First-principles data

amorphous HfO2 with 6.7 × 10¹⁴ F atoms/cm², reaction F* + Hf(MeCp)2Me(OMe) → OMe* + Hf(MeCp)2MeF (Hf(MeCp)2Me(OMe) = methoxo(methyl)bis(methylcyclopentadienyl)hafnium), supercell area of 1.19 nm² | r2SCAN+rVV10 (remark: one patch of a glass that a learned potential made; the slab has a lower form) | O-Hf distance of the bond formed in the reaction, in the product geometry 1.90 Å